DFT results

* CuSbS (Pnma): hybrid DFT (HSE06) total magnetic moment per atom 0.00 Bohr magnetons per atom
* potassium cobalt selenide K6CoSe4 (P63mc): DFT (r2SCAN) mass density 2.87 g/cm³, formation energy with respect to competing phases -4 meV per atom, atomisation energy per atom 2.99 eV/atom
* MgZnSi2P4 (I-4): G0W0@r²SCAN (with r²SCAN's spin-orbit coupling added) calculated spin-orbit-corrected G0W0 minimum direct gap 2.22 eV, calculated minimum direct gap minus fundamental gap from G0W0 with spin-orbit coupling 0.00 eV
* Ba2LaSbO6 (R-3): DFT (r2SCAN) mass density 6.49 g/cm³, formation energy with respect to competing phases -77 meV per atom, atomisation energy per atom 5.62 eV/atom
* lanthanum stannate pyrochlore, temperature: 300, grain: 20, mass of: La, mass: 24.3: Boltzmann equation in the hybrid HSE06, with La's mass set to 24.3 mean LTC at 300 K and 20 nm grain size from BTE calculations with the HSE06 hybrid functional after changing one element's atomic mass 3.12 W/(m·K)
* barium strontium tin oxide BaSr2Sn3O9 (C2): r²SCAN+rVV10 formation energy -2.55 eV/atom
* Ga4TeSe3 (P63mc): r²SCAN+rVV10 bulk elastic modulus 30 GPa
* wolframite indium tantalate: r²SCAN+rVV10 shear modulus μ 77 GPa, tensile modulus 203 GPa
* ScB3O6(10-1) slab (C2): r²SCAN+rVV10 surface energy 0.94 J m-2
* NdSCl (P21/c): r²SCAN+rVV10 mass density 4.36 g/cm³, formation energy with respect to competing phases 10 meV per atom
* magnesium vanadium oxide MgV8O20 (Pm): r²SCAN+rVV10 shear modulus μ 37 GPa, tensile modulus 92 GPa
* zinc beryllium oxide ZnBeO2 (I-42d): r²SCANh average volume per atom 8.9 Å³ per atom
* K2Mg3Ge5O14 (P-1), temperature: 300, mass of: Mg, mass: 63.5: Boltzmann equation in PET-OMat, on a structure that the potential relaxed and DFT didn't, with Mg's mass set to 63.5 orientationally averaged κph at T = 300 K from the BTE with a machine-learned force field and an artificial mass for one element 1.08 W/(m·K), lattice thermal conductivity along the most conductive direction at 300 K from the Boltzmann transport equation (machine-learned potential, atomic mass of one element changed) 1.30 W/(m·K), lowest directional κL at 300 K from the phonon Boltzmann transport equation using a machine-learning interatomic potential, with one element's mass modified 0.81 W/(m·K), κ_lat anisotropy (max/min) at 300 K from the phonon BTE using an ML potential, with mass substitution on one element 1.61, isotopically pure κ_lat at 300 K (orientational average, phonon BTE, machine-learned force field, mass substitution on one element) 1.08 W/(m·K), MLIP-BTE average phonon linewidth normalized by frequency at 300 K with mass substitution on one element 7.14 %
* CoFe3(PO4)4 (Pm): r²SCAN+U highest magnetic moment on any atom 3.98 μ_B, saturation magnetic polarisation Js 0.04 T, E(lowest non-FM order) − E(FM) -51 meV per magnetic atom
* InGeO3 (C2/m): hybrid DFT (HSE06) calculated band gap 4.05 eV
* BaSrCoN2 (C2/m), (100) surface: DFT (r2SCAN) surface energy 0.46 J m-2
* magnesium mercury zinc oxide Mg14HgZnO16 (P4/mmm), temperature: 300, grain: 20: DFT (PBEsol) κl,avg (300 K, isotopically pure, BTE, PBEsol) 7.55 W/(m·K), relative contribution of four-phonon processes to the scattering of heat-carrying modes at 300 K, from the Boltzmann transport equation with the PBEsol functional 7.2 %, mean free path at which the normalised cumulative κph reaches 0.5 at 300 K in PBEsol BTE calculations 22.5 nm
* Hg2SiSe4 (I-42m), temperature: 300: Boltzmann equation in the hybrid HSE06 mean phonon thermal conductivity at 300 K from Boltzmann transport with the HSE06 hybrid functional 1.01 W/(m·K), LTC in the most thermally resistive direction at 300 K from the phonon Boltzmann equation at the HSE06 level 0.98 W/(m·K), lattice thermal conductivity anisotropy ratio κ_max/κ_min at 300 K (BTE, HSE06) 1.11, mean ratio of phonon linewidth to phonon frequency at 300 K from the Boltzmann equation with HSE06 force constants 4.84 %, ratio of coherences' conductivity κC to total lattice thermal conductivity at 300 K (Boltzmann equation, HSE06) 7.62 %
* SrMg2Bi2 (P-3m1), (10-12) surface: DFT (r2SCAN) surface energy 0.56 J m-2
* HgCd4Te5 (I-4), temperature: 300, mass of: Hg, mass: 112.4: Boltzmann equation in PET-MAD, on a structure that the potential relaxed and DFT didn't, with Hg's mass set to 112.4 wave-like tunneling fraction of κL at 300 K from the Boltzmann transport equation with a machine learning potential and one element's atomic mass altered 4.87 %, 4ph share of the total scattering rate of heat-carrying phonons at 300 K (phonon BTE with an ML potential, mass substitution on one element) 35.9 %, κ-weighted median phonon MFP at 300 K with mass substitution on one element (Boltzmann transport, ML force field) 139.1 nm, a-axis phonon thermal conductivity κph at T = 300 K (Boltzmann transport, machine-learned force field, one element's mass artificially changed) 2.96 W/(m·K), lattice thermal conductivity along the b axis at 300 K from the Boltzmann transport equation using a machine-learning potential with the atomic mass of one element changed 2.96 W/(m·K), c-axis lattice thermal conductivity κl at T = 300 K from Boltzmann transport with a machine-learning force field (MLFF) and a modified mass for one atomic species 2.56 W/(m·K)
* yttrium vanadium oxide YVO3 (Pnma), (001) slab: DFT (r2SCAN) surface energy 1.64 J m-2
* scandium nickel arsenide ScNi4As2 (P42/mnm), (221) slab, no spin: DFT (r2SCAN) surface energy 1.50 J m-2
* BaAu2SiSe4 (C2221), carriers: electrons: HSE06 with spin-orbit coupling where it matters, over all directions electron effective mass m* 0.32 m_e
* γ-sulfur trioxide trimer(001) slab (Pna21): r²SCAN+rVV10 surface energy 0.13 J m-2